* 3C-SiC (space group F-43m) doped with 1.8×10²¹ cm⁻³ In occupying 3.7% of the C sites, neutral dopants on a regular lattice, r2SCAN cell of the dopant-free crystal, SOC off: r2SCAN meta-GGA (remark: not checked against measurements) computed mean energy of the majority-spin In p level in the gap (above the valence band edge) 1.66 eV, computed bottom of the majority-spin In p level in the gap (above the valence band edge) 0.79 eV, computed top of the majority-spin In p level in the gap (above the valence band edge) 2.28 eV, filling fraction of the majority-spin In p impurity level within the gap 89 %, share on In of the majority-spin In p level in the gap 31 %